{"compound": "free-standing 2H-WSe2 monolayer with an adsorbed Re atom", "method": "DFT-HSE06", "remark": "the same atoms are lower as another defect; such values missed their lab check", "E(+/0) - E_VBM [eV]": 0.45, "E_CBM - E(+/0) [eV]": 1.62, "Fermi-level position of the +1/0 charge-state transition, with the vacuum level as zero [eV]": -5.02, "E(0/-) - E_VBM [eV]": 1.25, "E_CBM - E(0/-) [eV]": 0.82, "Fermi-level position of the 0/-1 charge-state transition, with the vacuum level as zero [eV]": -4.22}
{"compound": "cubic Y2O3", "space_group": "Ia-3", "system": "Ge on Y's site, on the Y site with 6 O neighbours at a mean 2.28 Å, net spin 1 μB at charge 0 and 0 μB at charge -1", "method": "HISS", "remark": "one charge is never the lowest (negative U); this method missed its lab check", "E(0/-) - E_VBM [eV]": 3.72, "E_CBM - E(0/-) [eV]": 2.70}